Calculated properties

r2SCAN+rVV10 shifted to the HSE06 gap predicts that C14H20N2S2 (P21/c) has an E_onset (direct absorption, α = 1/μm) of 3.28 eV, a calculated absorption onset relative to the band gap of 0.01 eV, an E_onset (direct absorption, α = 10/μm) of 3.34 eV, a direct absorption coefficient at 589 nm of 0.00 per μm and an ideal solar cell efficiency η (thickness L = 0.5 μm, direct absorption) of 2.2 %. r2SCAN+rVV10 shifted to the HSE06 gap predicts that C13H18N2O (P21) has an E_onset (direct absorption, α = 1/μm) of 4.54 eV, a calculated absorption onset relative to the band gap of 0.10 eV, an E_onset (direct absorption, α = 10/μm) of 5.77 eV, a direct absorption coefficient at 589 nm of 0.00 per μm and an ideal solar cell efficiency η (thickness L = 0.5 μm, direct absorption) of 0.0 %. r2SCAN+rVV10 shifted to the HSE06 gap gives C18H42B20 (No. 2) an E_onset (direct absorption, α = 1/μm) of 5.73 eV, a calculated absorption onset relative to the band gap of 0.01 eV, an E_onset (direct absorption, α = 10/μm) of 5.73 eV, a direct absorption coefficient at 589 nm of 0.00 per μm and an ideal solar cell efficiency η (thickness L = 0.5 μm, direct absorption) of 0.0 %. r2SCAN+rVV10 shifted to the HSE06 gap gives DyAl3Cl12 (No. 151) (remark: 4f levels left out) an E_onset (direct absorption, α = 1/μm) of 5.75 eV, a calculated absorption onset relative to the band gap of 0.04 eV, an E_onset (direct absorption, α = 10/μm) of 7.24 eV, a direct absorption coefficient at 589 nm of 0.00 per μm and an ideal solar cell efficiency η (thickness L = 0.5 μm, direct absorption) of 0.0 %. r2SCAN+rVV10 shifted to the HSE06 gap gives C8H8Cl2CuNO2 (No. 2) an E_onset (direct absorption, α = 1/μm) of 3.00 eV, a calculated absorption onset relative to the band gap of 0.26 eV, an E_onset (direct absorption, α = 10/μm) of 3.18 eV, a direct absorption coefficient at 589 nm of 0.00 per μm and an ideal solar cell efficiency η (thickness L = 0.5 μm, direct absorption) of 5.9 %. r2SCAN shifted to the HSE06 gap gives Li2O2 (No. 62) an E_onset (direct absorption, α = 1/μm) of 5.37 eV, a calculated absorption onset relative to the band gap of 1.07 eV, an E_onset (direct absorption, α = 10/μm) of 8.87 eV, a direct absorption coefficient at 589 nm of 0.00 per μm and an ideal solar cell efficiency η (thickness L = 0.5 μm, direct absorption) of 0.0 %. r2SCAN+U shifted to the HSE06 gap gives NaMnSi2O6 clinopyroxene an E_onset (direct absorption, α = 1/μm) of 3.26 eV, a calculated absorption onset relative to the band gap of 0.31 eV, an E_onset (direct absorption, α = 10/μm) of 3.81 eV, a direct absorption coefficient at 589 nm of 0.00 per μm and an ideal solar cell efficiency η (thickness L = 0.5 μm, direct absorption) of 3.2 %. r2SCAN+rVV10 shifted to the HSE06 gap predicts that C6H22B10Ge2 (No. 13) has an E_onset (direct absorption, α = 1/μm) of 5.89 eV, a calculated absorption onset relative to the band gap of 0.04 eV, an E_onset (direct absorption, α = 10/μm) of 5.98 eV, a direct absorption coefficient at 589 nm of 0.00 per μm and an ideal solar cell efficiency η (thickness L = 0.5 μm, direct absorption) of 0.0 %. r2SCAN+rVV10 shifted to the HSE06 gap gives C18H20Cd2N10O12 (No. 2) an E_onset (direct absorption, α = 1/μm) of 4.16 eV, a calculated absorption onset relative to the band gap of 0.03 eV, an E_onset (direct absorption, α = 10/μm) of 4.63 eV, a direct absorption coefficient at 589 nm of 0.00 per μm and an ideal solar cell efficiency η (thickness L = 0.5 μm, direct absorption) of 0.0 %. r2SCAN+rVV10 shifted to the HSE06 gap predicts that C12H36Br8N6O2Pd3 (P-1) has an E_onset (direct absorption, α = 1/μm) of 3.15 eV, a calculated absorption onset relative to the band gap of 0.12 eV, an E_onset (direct absorption, α = 10/μm) of 3.97 eV, a direct absorption coefficient at 589 nm of 0.00 per μm and an ideal solar cell efficiency η (thickness L = 0.5 μm, direct absorption) of 3.2 %. r2SCAN+rVV10 shifted to the HSE06 gap predicts that TlCeI4 (C2/m) has an E_onset (direct absorption, α = 1/μm) of 3.77 eV, a calculated absorption onset relative to the band gap of 1.13 eV, an E_onset (direct absorption, α = 10/μm) of 5.20 eV, a direct absorption coefficient at 589 nm of 0.00 per μm and an ideal solar cell efficiency η (thickness L = 0.5 μm, direct absorption) of 0.5 %. r2SCAN shifted to the HSE06 gap predicts that RbInCr2O8 (No. 12) has an E_onset (direct absorption, α = 1/μm) of 4.09 eV, a calculated absorption onset relative to the band gap of 0.16 eV, an E_onset (direct absorption, α = 10/μm) of 4.13 eV, a direct absorption coefficient at 589 nm of 0.00 per μm and an ideal solar cell efficiency η (thickness L = 0.5 μm, direct absorption) of 0.0 %.